{"formula": "Al2FePd(110) slab", "sg": "P4/mmm, no. 123", "case": "4.1 Å slab", "xc": "PBEsol+SOC", "density of states within about 0.2 eV of the Fermi level [states/eV per atom]": 0.598, "largest spin moment on one atom [μB]": 2.300, "largest orbital moment on one atom, in size [μB]": 0.064}
{"formula": "O4SbV", "sg": "P21/c, no. 14", "xc": "PBEsol", "remark": "not the ground state", "magnetic moment [μB per atom]": 0.32}
{"formula": "ZrMnPt2", "sg": "I4/mmm", "case": "(100) surface, 10.0 Å film", "xc": "r²SCAN", "mean distance to the nearest neighbour [Å]": 2.770, "distance between the film's outermost nuclei [Å]": 8.921, "shortest distance between two atoms [Å]": 2.672}
{"formula": "Ag6BaSr2(10-10) slab", "sg": "P6/mmm, no. 191", "case": "21.4 Å slab", "xc": "PBEsol", "density of states within about 0.2 eV of the Fermi level [states/eV per atom]": 0.369}